Computed values

BaLaBiNiO6 (space group P1) by r²SCAN+U shifted to the HSE06 gap -> n at 589 nm along the indicatrix axis 29° from the crystallographic c axis 2.41, refractive index at 589 nm for light polarized at 43° to b 2.42, n at 589 nm along the indicatrix axis 61° from the crystallographic c axis 2.47
ordered W0.5Mo0.5Ru3 (space group P-6m2, no. 187) by DFT-r2SCAN -> product of resistivity and electron mean free path along the least favourable axis 9.40 ×10⁻¹⁶ Ω m²
Ir4Ge5 (space group P-4c2, no. 116) by DFT-HSE06 -> theoretical bandgap energy 0.43 eV
Zr13Bi3 (space group Amm2, no. 38) by DFT-r2SCAN -> mean Bader atomic volume of zirconium 21.6 Å³, mean Bader atomic volume of bismuth 32.0 Å³
Sc8IrIn2 (space group Immm, no. 71) by DFT-r2SCAN -> In 5p electron count per atom (filled states) 3.0, EF-referenced center of mass of the occupied In 5p partial DOS -2.05 eV
FeSn3(PO4)6 (space group R3) by r²SCAN+U -> elastic stiffness constant C11 99.4 GPa, elastic stiffness constant C12 17.9 GPa, elastic stiffness constant C13 38.9 GPa, elastic stiffness constant C33 74.2 GPa, elastic stiffness constant C44 47.8 GPa, elastic stiffness constant C14 -8.5 GPa
AuGa2Se4 (space group P-42m) by r²SCAN+rVV10 -> Au 5d electron count per atom (filled states) 9.6, EF-referenced center of mass of the occupied Au 5d partial DOS -3.56 eV, Ga 4s electron count per atom (filled states) 1.0, EF-referenced center of mass of the occupied Ga 4s partial DOS -7.46 eV, Ga 4p electron count per atom (filled states) 1.7, Se 4p electron count per atom (filled states) 4.4
EuAl2Se4 (space group Cccm) by r²SCAN+rVV10 -> mean Bader atomic volume of europium 21.8 Å³, mean Bader atomic volume of aluminum 6.0 Å³, mean Bader atomic volume of selenium 36.4 Å³
Ba2LaAg5Se6 (space group C2/m, no. 12) by r²SCAN+rVV10 shifted to the HSE06 gap -> theoretical absorption onset energy minus bandgap 0.30 eV, energy at which direct absorption first reaches 10 per micrometre 2.92 eV, α_dir(589 nm) 0.00 per μm, maximum theoretical PV efficiency for a 0.5-micrometer-thick absorber (direct absorption only) 15.1 %
Hf4AuC3 (space group P63/mmc, no. 194) by DFT-r2SCAN -> shear elastic modulus 100 GPa, elastic modulus (E) 257 GPa, Poisson's ratio 0.28, calculated density 13.6 g/cm3, bulk modulus −V(∂P/∂V) 193 GPa, elastic anisotropy index Aᵁ 0.59
V3Cr2Ga (space group P4/mmm) by DFT-r2SCAN -> mean Bader atomic volume of vanadium 11.7 Å³, mean Bader atomic volume of chromium 14.0 Å³, mean Bader atomic volume of gallium 16.8 Å³
Y2Cu4SnGe3 (space group P-4m2) by DFT-r2SCAN -> Fermi-level DOS projected onto Y 4d orbitals (per eV per Y atom) 0.48, Fermi-level DOS projected onto Cu 3d orbitals (per eV per Cu atom) 0.12, Fermi-level DOS projected onto Sn 5s orbitals (per eV per Sn atom) 0.082, Fermi-level DOS projected onto Sn 5p orbitals (per eV per Sn atom) 0.30, Fermi-level DOS projected onto Ge 4s orbitals (per eV per Ge atom) 0.047, Fermi-level DOS projected onto Ge 4p orbitals (per eV per Ge atom) 0.37
Pd12AlBi3 (space group P4/mmm) by DFT-r2SCAN -> DOS at EF with SOC 0.48 per eV per atom
TiW (space group Pbcm, no. 57) by DFT-r2SCAN -> Fermi-level DOS projected onto Ti 3d orbitals (per eV per Ti atom) 1.43, Fermi-level DOS projected onto W 5d orbitals (per eV per W atom) 0.68
SrAu8Al4 (space group I4/mmm) by DFT-r2SCAN -> unscreened plasma energy of the conduction electrons 5.37 eV, minimum principal-axis bare plasma energy ħω_p,min 5.23 eV, −ε′/ε″ (633 nm) 0.94, αs (opaque sample) 26 %, visible transmittance T_vis at a film thickness of 10 nm 28 %, hyperbolic bandwidth 0.00 eV
ordered Ba0.1875Sr0.8125 (space group Amm2, no. 38) by DFT-r2SCAN -> bulk modulus B 11 GPa